First-principles data

1. Au8Ag2InGa [P2/m]: DFT-HSE06 (remark: doubtful: it includes the strain energy of another functional's geometry) energy per atom referenced to the C2/m atomic arrangement -0.923 meV per atom
2. ZnAlMn2 [No. 123]: DFT-HSE06 D(E) averaged from about 0.2 eV below to about 0.2 eV above EF 0.259 states/eV per atom, spin polarization P close to the Fermi level -19.59 %, maximum atom-resolved spin moment 4.194 Bohr magnetons
3. In4Ag5Ni [No. 12]: optB88-vdW (remark: doubtful: it includes the strain energy of another functional's geometry) formation enthalpy 0.02 eV atom⁻¹
4. Ga3AlNBi3 [No. 25]: DFT-PBEsol V/N 24.8 Å3/atom
5. Zn2Ba4N2AsP [No. 6]: DFT-PBEsol V/N 24.8 Å3/atom
6. BaAgOH [No. 129]: MACE-MPA-0 (machine-learned potential) V/N 16.5 Å3/atom
7. In2BiS [P4/mmm]: DFT-HSE06 V/N 26.6 Å3/atom
8. cadmium gallium oxide [No. 111]: optB88-vdW (remark: doubtful) hole conductivity effective mass (directional harmonic mean) 0.765 mₑ